Computed values

cubic boron monoarsenide, tantalum at an interstitial site (Ta_{i}) by HSE06 hybrid DFT => nearest-neighbour Ta–B distance, charge state +2 2.10 Å, nearest-neighbour Ta–B distance, charge state +1 2.11 Å, nearest-neighbour Ta–B distance, charge state 0 2.11 Å, nearest-neighbour Ta–B distance, charge state -1 2.12 Å